Computed values

According to transition-state theory on HSE06-D3(BJ)//r2SCAN+rVV10 with a ωB97M-V cluster correction, the reaction H(g) + Cl* → HCl(g) (abstraction by a radical) at a surface Si atom on strained Si(001)-2x1:Cl (+3.0% in-plane, negative for compression) (2.51 nm² slab cell) (remark: r2SCAN+rVV10 missed its lab check on barriers) has a log10 of the rate of crossing the barrier in s⁻¹ (from the gas at 1 Torr, per free site, 400 °C) of 2.0, a log10 of the rate of crossing the barrier in s⁻¹ (from the gas at 1 Torr, per free site, 600 °C) of 2.9, a log10 of the rate of crossing the barrier in s⁻¹ (from the gas at 1 Torr, per free site, 800 °C) of 3.5 and a log10 of the rate of crossing the barrier in s⁻¹ (from the gas at 1 Torr, per free site, 1000 °C) of 4.0.
At the transition-state theory on HSE06-D3(BJ)//r2SCAN+rVV10 with a CCSD(T) cluster correction level, the etch step (*O)SiF3 + H2(g) → *OH + SiHF3(g) (H2 breaking the last Si-O back bond; once the site has reacted with 1 HF) on α-quartz SiO₂(0001) slab at a geminal hydroxyl coverage of 9.7 OH/nm² (periodic slab with a lateral area of 1.44 nm²) (remark: r2SCAN+rVV10 missed its lab check on barriers) shows a log10 of the rate of crossing the barrier in s⁻¹ (from the gas at 1 Torr, per free site, 25 °C) of -37.4, a log10 of the rate of crossing the barrier in s⁻¹ (from the gas at 1 Torr, per free site, 250 °C) of -20.1 and a log10 of the rate of crossing the barrier in s⁻¹ (from the gas at 1 Torr, per free site, 600 °C) of -10.9.